First-principles data

PBEsol on rescaled r2SCAN geometries run on TiSi (Pnma), free-standing 0.76 nm diameter [100] nanowire, 20 atoms per repeat, as Ti10Si10, 300 K, current along the wire (remark: not checked against measurements; functionals differ widely on its moments) finished: ballistic conductance for a Fermi level shift of -0.2 eV = 0.921 G₀, ballistic conductance for a Fermi level shift of -0.1 eV = 1.03 G₀, ballistic conductance for a Fermi level shift of +0.1 eV = 1.78 G₀, ballistic conductance for a Fermi level shift of +0.2 eV = 2.46 G₀
r2SCAN run on Mo3Al (Pm-3n, No. 223), isolated [100] wire in vacuum, 0.48 nm in diameter,, longitudinal transport at 300 K, one 6-atom Al2Mo4 unit per period (remark: not checked against measurements) finished: ballistic conductance for a Fermi level shift of -0.2 eV = 3.99 G₀, ballistic conductance for a Fermi level shift of -0.1 eV = 4.00 G₀, ballistic conductance for a Fermi level shift of +0.1 eV = 3.56 G₀, ballistic conductance for a Fermi level shift of +0.2 eV = 3.46 G₀
r2SCAN run on NbP (I4_1md, No. 109), isolated [100] wire in vacuum, 0.49 nm in diameter,, longitudinal transport at 300 K, one 4-atom Nb2P2 unit per period (remark: not checked against measurements) finished: ballistic conductance for a Fermi level shift of -0.2 eV = 0.867 G₀, ballistic conductance for a Fermi level shift of -0.1 eV = 0.0939 G₀, ballistic conductance for a Fermi level shift of +0.1 eV = 0.199 G₀, ballistic conductance for a Fermi level shift of +0.2 eV = 1.14 G₀
PBEsol on rescaled r2SCAN geometries run on IrAl (Pm-3m, No. 221), isolated [100] wire in vacuum, 0.48 nm in diameter,, longitudinal transport at 300 K, one 4-atom Al2Ir2 unit per period (remark: not checked against measurements) finished: ballistic conductance for a Fermi level shift of -0.2 eV = 2.00 G₀, ballistic conductance for a Fermi level shift of -0.1 eV = 2.00 G₀, ballistic conductance for a Fermi level shift of +0.1 eV = 2.49 G₀, ballistic conductance for a Fermi level shift of +0.2 eV = 2.50 G₀